{"formula": "gas-phase reaction AlCl2(NC4H8) → AlCl2 + NC4H8", "case": "NC4H8: pyrrolidino", "xc": "PBE0-D3(BJ)", "Al-N bond distance to the departing ligand in the reactant complex [Å]": 1.746, "cumulative Wiberg-Mayer bond order of the leaving ligand to the remaining fragment": 0.92, "compliance-based force constant of the bond that breaks [N/m]": 429, "Q_Bader(L), L = leaving ligand, reactant geometry [e]": -0.77, "non-ZPE-corrected dissociation energy to fragments in their unrelaxed geometries [kJ/mol]": 389}